Simulation summary

compound & symmetry & functional & result \\
\hline
RhPd2Pt & P63/mmc & r2SCAN & 4d orbital population per Rh atom (occupied states) 8.1; centroid of the occupied Rh 4d PDOS (E_F = 0) -2.73 eV; 4d orbital population per Pd atom (occupied states) 9.2; centroid of the occupied Pd 4d PDOS (E_F = 0) -2.86 eV; 5d orbital population per Pt atom (occupied states) 9.0; centroid of the occupied Pt 5d PDOS (E_F = 0) -3.20 eV \\
AgBaGe & Imm2, #44 & r2SCAN & 4p orbital population per Ge atom (occupied states) 3.6; centroid of the occupied Ge 4p PDOS (E_F = 0) -2.32 eV \\